{"compound": "(101)-oriented Ca₂MgCu₄ surface", "space_group": "I4/mcm, no. 140", "system": "12.0 Å thick film", "method": "r2SCAN", "N(E) within ~0.2 eV of E_F [states/eV per atom]": 0.455}
{"compound": "WV₃Se₈", "space_group": "Cm, no. 8", "system": "freestanding sheet, 1 monolayer", "method": "r2SCAN+D3(BJ)", "N(E) within ~0.2 eV of E_F [states/eV per atom]": 0.232, "near-E_F spin polarization [%]": 0.71, "largest local spin magnetic moment μ_spin [μ_B]": 1.210}